Simulation summary

Formula	Case	Theory	Remark	r(Ru–C) within the adsorbate [angstrom]	r(C–O) within the adsorbate [angstrom]
Ru(Me-amd)(CO)2 adsorbed on Ru(10-15) precovered with 17.7 Si per nm²	1.69 nm² cell, Me-amd: N,N'-dimethylacetamidinate	rev-vdW-DF2	the surface itself rearranges; the layer rearranges into a lower form than its reference; the layer is metastable	1.91	1.16